Simulation summary

Crystal & Space group & Case & Theory & Remark & Result \\
\hline
NH₂/NH-terminated amorphous Si₃N₄ (4.3 NH₂/nm², 4.3 NH/nm²) & - & reaction N-H* + SiMe(NMe2)3 → N-SiMe(NMe2)2* + HNMe2 (SiMe(NMe2)3 = tris(dimethylamino)(methyl)silane), 1.16 nm² cell & rev-vdW-DF2//r2SCAN+rVV10 & r2SCAN+rVV10 missed its lab check on barriers; its edge-sharing tetrahedra may be unusually reactive; one patch of a glass that a learned potential made; the slab has a lower form & transition-state energy relative to the adsorbed state 1.48 eV; ETS relative to the separated reactants 0.78 eV \\
SiHI₂ adsorbed on Si-terminated IrSi(011) (axes b < a < c) & - & - & rev-vdW-DF2 & this method missed its lab check; some starts fell apart, so it may be short-lived & ΔE_form with HI, SiH₄ and H₂ gases as the energy reference -3.46 eV \\
WAlB & Cmcm & - & r2SCAN + spin-orbit coupling & not checked against measurements & square of the intraband plasma energy along the a axis 16.6 eV²; bb component of the squared intraband plasma frequency, (ħω_p,bb)² 3.90 eV²; (ħω_p,c)² 9.48 eV² \\
bare Mo(110) & - & MoCl5 adsorbed on a full inhibitor layer of acetylacetone (enol) (bound by Hacac → C5H7O2* + ½ H2; 3.3 per nm²), 1.54 nm² cell & r2SCAN+rVV10 & the adsorbed precursor is ionized, so this holds only at about one per cell & nearest-neighbor distance from the molecule's Mo to inhibitor H 2.91 Å; precursor Mo height above the top non-hydrogen atom of the undisturbed layer 2.5 Å; net charge of the adsorbed molecule by Bader charge analysis -0.86 e \\